[DFT (PBEsol)] S solute at the fcc Cu Σ5 (001) twist grain boundary, one segregated atom for every 0.64 nm² of boundary (remark: the same calculation in r2SCAN missed its lab check): min E_seg vs. substitutional solute in bulk Cu (E_seg < 0: segregation favored) = -0.64 eV